Calculated properties

| Crystal | Symmetry | Case | Theory | Lattice parameter a [angstrom] | Cell parameter along the c axis [angstrom] | Density [g/cc] | Mean nearest-neighbour distance [angstrom] | Smallest first-neighbour distance of germanium [angstrom] | d_max from Ge to its first coordination shell [angstrom] |
|---|---|---|---|---|---|---|---|---|---|
| Sn2GeSi7 | R3m | biaxially strained by -3% in the (0001) plane | r2SCAN | 3.899 | 50.10 | 3.826 | 2.379 | 2.390 | 2.634 |